Crystal & System & Functional & Remark & Result \\
\hline
a-InGaZnO₄ cooled at a rate of 3 × 10¹² K/s & In atom (bonded to 6 O; 3.69 Å from the defect) at an O vacancy holding one H (charge -1; as H on metal; the missing O was bonded to 1 In, 1 Ga and 2 Zn; nearest metals Ga at 1.7 Å, Zn at 1.9 Å, In at 2.4 Å, Zn at 2.5 Å and Ga at 3.5 Å) & r2SCAN & such values missed their lab check, which had only other elements; a learned potential made the glass; it may ionize in a larger cell; metals trap two of the electrons, and in HSE06 such forms are almost never as stable as charge +1 & quadrupole coupling constant C_Q of ¹¹⁵In -150 MHz; asymmetry parameter of the nuclear quadrupole interaction 0.44 \\
amorphous SiO2 with 4.1 OH per nm² & band of the antisymmetric Si-O stretch of O bonded to two Si (one mode per cell) at the reacting site before the step O-SiHCl2* + H2O → O-SiHCl(OH)* + HCl (earlier: SiHCl3 binds at O-H and loses Cl as HCl), 1.5 nm² cell & PBEsol & one small patch, and a learned potential made the glass & mean internuclear distance r of the bonds taking part in the stretch 1.621 angstrom \\
unsupported 6-cation-layer HfO₂ (100) slab cleaved from the centrosymmetric orthorhombic Pbcn phase & indexed with a = 4.9 Å, b = 5.7 Å, c = 5.2 Å, 1 × (O → NH) per 30 Å² on each surface & r2SCAN+rVV10 & not checked against measurements; sensitive to the arrangement of H; the k-mesh can miss a band edge & ionization energy averaged over both surfaces 6.21 eV; electron affinity χ (two-surface average) 2.00 eV; calculated band gap (counting any surface states) 4.21 eV \\
clean Ru(0001) & reaction Ru(dmbd)(CO)3 → Ru(dmbd)(CO)2* + CO* (Ru(dmbd)(CO)3 = tricarbonyl(2,3-dimethylbutadiene)ruthenium) at a full inhibitor layer of 3-hexyne (bound by hexyne → C6H9* + ½ H2; 3.2 per nm²), supercell area 1.57 nm², p_gas = 10 Pa & transition-state theory on optB88-vdW//r2SCAN+rVV10 & not checked against measurements; with estimated vibrations & Arrhenius activation energy of the surface reaction starting from the adsorbed state at 250 °C 1.79 eV; log10 of the forward rate constant from the adsorbed state (s⁻¹) at 250 °C -5.5; base-10 logarithm of the reverse rate coefficient in s⁻¹ at 250 °C -4.8; log10 of the reaction probability at 250 °C -19.6 \\